First-principles data

| Crystal | Space group | Case | Functional | Remark | Result |
|---|---|---|---|---|---|
| Ta4OsFe3 | P4/mmm | - | PBEsol | - | compression modulus 252 GPa |
| CoPdAu$_2$Sn$_4$ | C2/m, no. 12 | (100) biaxial strain, ε$_∥$ = -2.4%, ε$_⊥$ = 0 | SevenNet-l3i5 (machine-learned potential) | - | E$_{strain}$ 16.01 meV atom⁻¹; avg. in-plane stress (+ = tension) -5.356 GPa |
| ZnN | F-43m | on the lattice of CoN | PBEsol | - | DOS within ~0.2 eV of E$_F$ 0.595 states/eV per atom; average band velocity magnitude at E$_F$ 5.556 10⁵ m/s |
| CI$_4$ | Fdd2, no. 43 | - | rev-vdW-DF2 | doubtful | hole conductivity effective mass (directional harmonic mean) 1.452 m_0 |
| GeSc$_2$S$_2$Te$_2$ | Imm2, no. 44 | -0.75% strain applied along the [010] axis | PBE0 | - | computed band gap 0.77 eV |
| BaCaScNbO$_6$ | R3, no. 146 | - | SOGGA | - | hole conductivity effective mass (directional harmonic mean) 3.276 m_0 |
| Ti4Ga2S | C2/m | - | PET-OMat-S (machine-learned potential) | - | formation energy -0.69 eV/atom |
| MoRh2Al5 | Cm | - | r2SCAN | - | formation energy -0.53 eV/atom |